First-principles data

Within r2SCAN meta-GGA, Mg4Ir in I4/m is found to have a reflectance (450 nm) of 50 %, a reflectance (550 nm) of 57 %, a reflectance (633 nm) of 54 % and a reflectance (650 nm) of 54 %.

VFeCoIr in Pmmm, no. 47 was studied in r2SCAN meta-GGA, where its absorption of a small sphere in water (400 to 700 nm) equals 7.3 μm²/μm³ and its absorption of a small sphere in water (700 to 1350 nm) equals 3.0 μm²/μm³.

Cs2PbO3 in Cmcm, no. 63 was studied in r2SCAN meta-GGA, where its calculated least direct gap with spin-orbit coupling equals 2.06 eV.

CsFePaN3 in P21/m, no. 11 was studied in r2SCAN meta-GGA, where its nearest neighbours (Fe–N) equals 1.87 Å, its nearest neighbours (Pa–N) equals 2.25 Å and its nearest neighbours (Cs–N) equals 3.23 Å.